Calculated properties

GGA-PBEsol gives HgInAs (space group C2/m) (using the HgInSb cell parameters) a density of states N(E) averaged over approximately E_F ± 0.2 eV of 0.445 states/eV per atom.

LDA gives Sr3PtIn3Sn2 (space group P-62m) (uniaxially strained by +0.5% along [0001]) a density of states N(E) averaged over approximately E_F ± 0.2 eV of 0.400 states/eV per atom.